{"compound": "trigonal Al8Mg3Ca", "space_group": "P3m1", "system": "Sn-on-Al substitution (site 4 of 4), 1/24 substitution", "method": "r²SCAN", "density of states within about 0.4 eV of the Fermi level [states/eV per atom]": 0.404}
{"compound": "orthorhombic AgHfSc", "space_group": "Pnma", "system": "(001) face, thickness t = 18.1 Å", "method": "LDA", "remark": "doubtful: it includes the strain energy of another functional's geometry", "surface energy [J/m2]": 2.46}
{"compound": "monoclinic AuCsClF2", "space_group": "C2/m", "system": "(100) face, thickness t = 9.4 Å", "method": "HSE06", "electron affinity [eV]": 3.90}
{"compound": "La2AuGe", "space_group": "P4/mmm", "system": "(110) surface, 7.7 Å film", "method": "r²SCAN", "density of states within about 0.2 eV of the Fermi level [states/eV per atom]": 0.686}
{"compound": "orthorhombic Y4LaP5", "space_group": "Immm", "system": "(001) face, thickness t = 10.0 Å", "method": "r2SCAN+SOC", "surface energy [J/m2]": 1.62}
{"compound": "Ga2BP3", "space_group": "Cm", "system": "(010) surface, 10.9 Å film", "method": "r²SCAN", "calculated smallest direct gap [eV]": 1.141}
{"compound": "monoclinic CdGePAs", "space_group": "Cc", "system": "(010) face, thickness t = 12.4 Å", "method": "SevenNet-0 (machine-learned potential)", "surface energy [J/m2]": 0.46}
{"compound": "tetragonal ZnAu2Ca2", "space_group": "P4/mbm", "system": "(100) face, thickness t = 3.7 Å", "method": "HSE06", "remark": "doubtful", "density of states within about 0.2 eV of the Fermi level [states/eV per atom]": 0.297}
{"compound": "orthorhombic Pt2Pd2WMo", "space_group": "Pmm2", "method": "mBEEF", "remark": "doubtful: it includes the strain energy of another functional's geometry", "energy of mixing from MoWPt4 and MoWPd4 in the Pmmn structure [meV/atom]": -24.37}
{"compound": "tetragonal Al3Sc5", "space_group": "P4/mmm", "method": "r²SCAN", "calculated band gap [eV]": 0.00}
{"compound": "trigonal Cd5ZnO6", "space_group": "P31m", "method": "B1WC", "energy of mixing from ZnO and CdO in the P63mc structure [meV/atom]": 6.977}
{"compound": "tetragonal CrMo4Ta3", "space_group": "P4/mmm", "method": "r²SCAN", "lattice constant a [Å]": 3.168, "lattice constant c [Å]": 12.69, "density [g/cm³]": 12.75, "mean distance to the nearest neighbour [Å]": 2.725, "shortest distance between two atoms [Å]": 2.669}
{"compound": "hexagonal Pt6CaB2", "space_group": "P6/mmm", "system": "(10-11) face, thickness t = 7.2 Å", "method": "PBEsol", "work function [eV]": 5.07}
{"compound": "bridgmanite (MgSiO3)", "system": "Bi-on-Mg substitution, 1/8 substitution", "method": "HSE06", "remark": "doubtful", "largest spin moment on one atom [μB]": 0.213}
{"compound": "Ca2PbBr6", "system": "neutral Br vacancy (next to 1 Ca and 2 Pb) in a sheet, 27-atom cell", "method": "r²SCAN", "remark": "doubtful", "electron affinity [eV]": 4.28}
{"compound": "orthorhombic CoTiSr4O8", "space_group": "Cmmm", "method": "PBEsol", "volume [Å³/atom]": 12.8}
{"compound": "K2Mg2AsBi", "space_group": "P4mm", "system": "Cu substituting for Mg, 1 in 8", "method": "r²SCAN", "remark": "doubtful", "net spin moment of the cell [μB]": 0.332, "largest spin moment on one atom [μB]": 0.037}
{"compound": "cubic GaCu2Mn", "space_group": "Fm-3m", "system": "(110) face, thickness t = 6.2 Å", "method": "r²SCAN", "net moment [μB/atom]": 1.01}
{"compound": "cubic AlAu2Sc", "space_group": "Fm-3m", "system": "(110) face, thickness t = 6.9 Å", "method": "r2SCAN+D3(BJ)", "work function [eV]": 4.07}
{"compound": "monoclinic FeZr10Sb5", "space_group": "C2", "system": "neutral missing Zr atom (15-fold site), supercell of 32 atoms", "method": "HSE06", "density of states within about 0.4 eV of the Fermi level [states/eV per atom]": 0.601, "spin polarisation near the Fermi level [%]": -0.49, "net spin moment of the cell [μB]": 4.937, "largest spin moment on one atom [μB]": 3.272}
{"compound": "tetragonal AgAu4Mn", "space_group": "P4/mmm", "system": "(101) face, thickness t = 12.5 Å", "method": "r²SCAN", "remark": "not the ground state", "surface energy [J/m2]": 1.25}
{"compound": "tetragonal CuAu2Ti", "space_group": "P4/mmm", "system": "(110) face, thickness t = 8.4 Å", "method": "BEEF-vdW", "work function [eV]": 4.69}
{"compound": "YTeBr", "space_group": "Pmmn", "system": "sheet, 1 layer", "method": "HSE06+D3", "calculated smallest direct gap [eV]": 2.334}
{"compound": "orthorhombic Sn4Zn3CaSr2", "space_group": "C222", "system": "Ba-on-Sr substitution, 1/6 substitution", "method": "r2SCAN+rVV10", "remark": "doubtful: it includes the strain energy of another functional's geometry", "substitution energy [eV]": -0.28}